* AlB2-type yttrium diboride [P6/mmm], external pressure of 12 GPa: r2SCAN basal-plane ρλ 10.46 10⁻¹⁶ Ω m², ρλ product along [001] 14.79 10⁻¹⁶ Ω m²
* WVC2 [R3m]: r2SCAN basal-plane ρλ 8.850 10⁻¹⁶ Ω m², ρλ product along [001] 9.366 10⁻¹⁶ Ω m²
* L11 NiCu [R-3m]: PBEsol basal-plane ρλ 6.064 10⁻¹⁶ Ω m², ρλ product along [001] 10.94 10⁻¹⁶ Ω m²
* Ag [Fm-3m], +1.5% biaxial strain in the (001) plane, other dimensions held: LDA basal-plane ρλ 8.330 10⁻¹⁶ Ω m², ρλ product along [001] 8.374 10⁻¹⁶ Ω m², E_strain 5.689 meV/atom, mean in-plane normal stress in the tension-positive convention 3.681 GPa
* fluorite-type LaH2 [Fm-3m], +0.5% biaxial strain in the (001) plane: PBEsol basal-plane ρλ 17.00 10⁻¹⁶ Ω m², ρλ product along [001] 16.56 10⁻¹⁶ Ω m², E_strain 0.197 meV/atom, mean in-plane normal stress in the tension-positive convention 0.429 GPa
* body-centered tetragonal indium, biaxially strained by +1.5% in the (001) plane: PBEsol basal-plane ρλ 6.930 10⁻¹⁶ Ω m², ρλ product along [001] 7.535 10⁻¹⁶ Ω m², E_strain 1.645 meV/atom, mean in-plane normal stress in the tension-positive convention 0.674 GPa
* kotulskite (PdTe) [P63/mmc], +1.5% biaxial strain in the (0001) plane, other dimensions held: r2SCAN basal-plane ρλ 13.00 10⁻¹⁶ Ω m², ρλ product along [001] 7.371 10⁻¹⁶ Ω m², E_strain 7.083 meV/atom, mean in-plane normal stress in the tension-positive convention 3.338 GPa
* beta-tin [I4₁/amd], external pressure of 3 GPa: PBEsol basal-plane ρλ 7.640 10⁻¹⁶ Ω m², ρλ product along [001] 8.876 10⁻¹⁶ Ω m²
* Ti2Ag [I4/mmm]: PBEsol basal-plane ρλ 16.14 10⁻¹⁶ Ω m², ρλ product along [001] 9.899 10⁻¹⁶ Ω m²
* TiMoN₂ [P6̄m2], in the unit cell of HfTiN₂: r2SCAN basal-plane ρλ 9.842 10⁻¹⁶ Ω m², ρλ product along [001] 8.962 10⁻¹⁶ Ω m²
* gamma-molybdenum monocarbide [P6̄m2], external pressure of 5 GPa: PBEsol basal-plane ρλ 14.95 10⁻¹⁶ Ω m², ρλ product along [001] 18.20 10⁻¹⁶ Ω m²
* MoTa [P4/nmm]: r2SCAN basal-plane ρλ 7.002 10⁻¹⁶ Ω m², ρλ product along [001] 8.334 10⁻¹⁶ Ω m²